{"compound": "Hf₄Os₂Al₃In₃", "space_group": "#187", "system": "superlattice with 1/1 periodicity", "method": "HSE06", "theoretical band gap [eV]": 0.00}
{"compound": "NaCdInS₃", "space_group": "#8", "method": "HSE06", "theoretical band gap [eV]": 2.39}